Crystal & Space group & System & Method & Remark & Result \\
\hline
TaV$_{3}$In$_{2}$C$_{2}$ & P3m1, #156 & - & optB88-vdW & - & cell volume per atom 14.2 Å³ per atom \\
Pb$_{4}$SSe$_{2}$Te & P$\bar{4}$m2, #115 & - & GAM & - & cell volume per atom 43.6 Å³ per atom \\
tetragonal zircon BiVO4 & I41/amd & +4.5% uniaxial strain along [001] & r2SCAN50 & - & computed lowest direct bandgap 6.568 eV \\
Pt$_{5}$Au & P4/mmm, #123 & -1.2% biaxial strain parallel to (001) & BEEF-vdW & doubtful & strain-induced change in total energy 2.394 meV atom⁻¹ \\